Crystal; Space group; Functional; Result
hexagonal CaRu₂Ga₃; No. 191; LDA; mean density of states in a window of roughly ±0.2 eV centred on EF 0.891 states/eV per atom
tetragonal yttrium sulfofluoride; No. 129; SevenNet-l3i5 (machine-learned potential); E_f -2.66 eV atom⁻¹
orthorhombic BaMnNiAs₂; No. 22; PBEsol+SOC; total magnetic moment per atom 0.57 μB/atom
orthorhombic Ti₆Mn₃TlCd₂; No. 65; r²SCAN; E_f -0.09 eV atom⁻¹